Computed values

| Compound | Symmetry | Theory | Result |
|---|---|---|---|
| InAlS3 | R3m, no. 160 | rev-vdW-DF2 | mean electron mass 0.21 electron masses |
| La2AlCd | P4/mmm, no. 123 | r2SCAN+D4 | density of states within about 0.2 eV of the Fermi level 0.673 states/eV per atom; mean Fermi velocity 3.261 10⁵ m/s |